DFT results

With r2SCAN meta-GGA, we obtain for SnPbSe2 [P4/mmm] (biaxial ε_∥ = -0.8%, (001) plane) a strain normal to the (001) plane of 0.164 %. With r2SCAN meta-GGA, we obtain for ordered ZnS0.5Se0.5 [P-4m2] (biaxial ε_∥ = +0.8%, (001) plane) a strain normal to the (001) plane of -0.961 %. Calculations on Co2B [I4/mcm] (biaxial ε_∥ = +1.6%, (001) plane) with r2SCAN meta-GGA yield a strain normal to the (001) plane of -1.593 %. With DFT (PBEsol), we obtain for HgBaAsH [P4/nmm] (biaxial ε_∥ = -1%, (001) plane) a strain normal to the (001) plane of 1.983 %. Calculations on WOCl4 [I4] (-1% biaxial strain in the (001) plane) with r2SCAN+rVV10 yield a strain normal to the (001) plane of 0.230 %. Calculations on V2ScYO8 [I-4] (biaxial ε_∥ = -1.5%, (001) plane) with r2SCAN meta-GGA yield a strain normal to the (001) plane of 1.486 %. With r2SCAN meta-GGA, we obtain for AgPbSeF [P4/nmm] (-1% biaxial strain in the (001) plane) a strain normal to the (001) plane of 1.330 %. Calculations on CsCaP [P4/nmm] (-0.5% biaxial strain in the (001) plane) with r2SCAN meta-GGA yield a strain normal to the (001) plane of 0.430 %. With r2SCAN meta-GGA, we obtain for Al2GaInN4 [I-4] (biaxial ε_∥ = +1.5%, (001) plane) a strain normal to the (001) plane of -1.771 %. With r2SCAN meta-GGA, we obtain for MgYScPt2 [I-4m2] (+1.5% biaxial strain in the (001) plane) a strain normal to the (001) plane of -1.348 %. Calculations on Hf2Ge [I4/mcm] (biaxial ε_∥ = -3%, (001) plane) with r2SCAN meta-GGA yield a strain normal to the (001) plane of 1.837 %. Calculations on ordered Sr0.5Ca0.5S [P4/mmm] (biaxial ε_∥ = -1.5%, (001) plane) with r2SCAN meta-GGA yield a strain normal to the (001) plane of 0.499 %.